{"compound": "Cl-loss channel forming TaCl3(OH)⁻ in DEA to gaseous TaCl4(OH)", "method": "PBE0-D3(BJ)//ωB97X-D3(BJ)", "remark": "not checked against measurements", "0 K thermochemical threshold energy [eV]": 2.39}
{"compound": "gas-phase dissociative electron attachment e⁻ + MoCpH → MoCp⁻ + H", "method": "CCSD(T)//ωB97X-D3(BJ)", "remark": "not checked against measurements; some of this molecule's thresholds have a large triples correction; a ground state's spin is unsure", "0 K thermochemical threshold energy [eV]": 2.08}